1. H-passivated Si(110) (one H per top-layer Si), one impact of a neutral 25 eV Ar atom, vertical incidence, aimed 0.1 Å from the highest Si, line passing 0.91 Å from an H at z = +1.2 Å and 0.10 Å from an Si at z = 0 (z up from the top), slab 0 K: r2SCAN (remark: not checked against measurements; one trajectory, not a mean) lasting change in total energy on going from the undisturbed target and free incident particle to the relaxed target plus any departed particles at rest 4.61 eV